Calculated properties

r²SCAN+rVV10 shifted to the HSE06 gap predicts that KSbPo2 in C2/c has a refractive index at 589 nm (along b) of 3.20, a refractive index at 589 nm (at 7° from a) of 3.81 and a refractive index at 589 nm (nearly perpendicular to the ab plane) of 5.68.